Computed values

We ran r²SCAN on CrB-type SiYb in No. 63 and found that its shear modulus of elasticity is 50.9 GPa, its modulus of elasticity is 122 GPa, its Poisson ratio is 0.20, its ρ is 7.67 g/cc, its modulus of hydrostatic compression is 67.8 GPa and its elastic anisotropy index Aᵁ is 0.29. As measured, SiYb (Cmcm) has a density of 8.169 g/cm³ (X-ray). We ran r²SCAN on CrMnN4Sr2 in No. 59 and found that its first-order pressure coefficient of the electronic gap is -12.5 meV/GPa, its computed volumetric deformation potential of the energy gap is 1.32 eV, its computed dE_g^dir/d ln V is 1.38 eV, its logarithmic derivative of the magnetic moment with respect to volume is 0.32 and its modulus of hydrostatic compression is 105 GPa.